crystal, symmetry, case, experiment, theory, remark, result
tetragonal AsNa7S2, I4/mmm, -, -, HSE06+D3, -, average volume per atom 21 Å^3/atom
hexagonal CN2Si2Zn, P6_3mc, -, -, r2SCAN+rVV10, -, elastic shear modulus 149 GPa; Young's modulus 364 GPa
monoclinic CdCu8Mg7P8, Pm, -, -, r2SCAN, -, theoretical band gap 0.1 eV
monoclinic O14Ta2Ti3W, P2_1/m, -, -, HSE06, -, theoretical E_g (direct) 3.29 eV; bandgap calculated with spin–orbit coupling (SOC) 2.50 eV
tetragonal FePt2V, P4/mmm, -, -, r2SCAN, -, density 14.79 g/cm³; formation energy ΔE_cp relative to the most competing phases 59 meV per atom; cohesion energy 5.67 eV per atom; D(E_F) 0.56 per eV per atom
triclinic BCu6FGe5O17, P1, -, -, r2SCAN+U, -, highest magnetic moment on any atom 0.71 μ_B; saturation magnetic polarisation J_s 0.00 T; ferromagnetic stabilization energy relative to the lowest competing magnetic order -29 meV per magnetic atom
orthorhombic AlGaMgO4, Imma, -, -, r2SCAN, -, density 4.52 g/cm³; formation energy ΔE_cp relative to the most competing phases 63 meV per atom; cohesion energy 5.56 eV per atom
triclinic CaGe38Se32TcTe8, P1, -, -, r2SCAN, the magnetic order is undecided, highest magnetic moment on any atom 3.51 μ_B; saturation magnetic polarisation J_s 0.03 T; ferromagnetic stabilization energy relative to the lowest competing magnetic order 0.0 meV per magnetic atom
MgCdS2, R-3m, -, -, HSE06, -, theoretical band gap 2.4 eV
tetragonal HKLiSb, P4/nmm, -, -, r2SCAN+rVV10, -, density 2.88 g/cm³; formation energy ΔE_cp relative to the most competing phases 122 meV per atom; cohesion energy 2.32 eV per atom
Hf4TiN4, I4/m, -, -, r2SCAN, -, E_form -1.7 eV per atom
Y2BiN, P4/nmm, -, -, r2SCAN, -, elastic shear modulus 27 GPa; Young's modulus 74 GPa
monoclinic B2Ba2CaO6, C2/m, -, -, "r2SCAN+U, scaled to measurement", -, Mn²⁺ emission energy (r2SCAN+U) 2.01 eV
ullmannite-type IrSbSe, -, -, -, HSE06, -, theoretical band gap 1.9 eV
triclinic BaBiK12S25Y13, P1, -, -, r2SCAN, -, net magnetic moment μ 0.0 μB per atom
monoclinic C3Cr2Th2, C2/m, -, -, PBEsol, -, bulk elastic modulus 166 GPa
Mg, Pm-3n, -, Mg (P63/mmc): mean surface energy 0.79 J/m², r2SCAN+rVV10, -, mean specific surface energy of the Wulff polyhedron 0.77 J/m^2; flatness of the Wulff construction 1; elongation of the Wulff shape 1; particle sphericity from the Wulff construction 0.98; formation energy of a 5-nanometer particle 0.186 eV per atom
tetragonal Fe11GeY, P4/nmm, -, -, r2SCAN, -, net magnetic moment μ 2.2 μB per atom
trigonal OS3Si, P3_1, -, -, r2SCAN, -, elastic shear modulus 3 GPa; Young's modulus 7 GPa
orthorhombic HfP2Ta (110) surface, Pmmn, -, -, r2SCAN, -, surface energy σ 1.6 J/m^2
trigonal C16Ca3Cl3Na, P3m1, -, -, r2SCAN+rVV10, -, average volume per atom 15 Å^3/atom
tetragonal Cr8CuMg2Pd9Pt4, P4/mmm, -, -, r2SCANh, -, theoretical band gap 0.0 eV
tetragonal In2N4SnZn, I-42m, -, -, r2SCAN+rVV10, -, bulk elastic modulus 148 GPa
orthorhombic O4Rb2SnZn, C222_1, -, -, r2SCAN, -, E_form -1.7 eV per atom
NaNi17CuIn36Sn5, P1, (010) surface, -, r2SCAN, "on the NaIn3 side of (010), with the saddle 0.20 eV below the gas", activation barrier E_a for dissociative adsorption of H2(g) calculated with the r2SCAN functional 0 eV
trigonal Al2CrTe4, P-3m1, -, -, r2SCAN+rVV10, -, E_form -0.5 eV per atom
LuBi3O6, Cm, -, -, r2SCAN+U, -, bulk elastic modulus 59 GPa
Sm2HfN3, C2/c, -, -, r2SCAN, -, bulk elastic modulus 185 GPa
MnFeSi, P63/mcm, -, -, "a learned potential, on a structure that the potential relaxed and DFT didn't", -, "MLIP-relaxed volume (no DFT relaxation) 11.86 Å^3/atom; MLIP formation energy (MLIP-relaxed structure, no DFT relaxation) -0.179 eV per atom; MLP-predicted formation energy with respect to competing phases for a structure relaxed by the MLP only, without DFT 138 meV per atom"
rhombohedral Al2MgTe4, R-3m, -, -, "the study of doping limits (r2SCAN+rVV10, against HSE06's band edges)", -, E_pin(p-type) − E_VBM 0.28 eV; depth of the n-type pinning level below the bottom of the conduction band 0.60 eV
orthorhombic GeN2Zn (010) surface, -, -, -, r2SCAN, -, surface energy σ 1.9 J/m^2
TiTaRu2, Fm-3m, -, -, r2SCAN, -, average volume per atom 15 Å^3/atom